Computed values

formula, symmetry, method, remark, highest-frequency Γ mode without LO–TO splitting [cm-1]
SrAuBi, P-6m2, PET-OMat-S (machine-learned potential), without LO-TO splitting, 121
AgCuPS₄, #82, r2SCAN, without LO-TO splitting, 532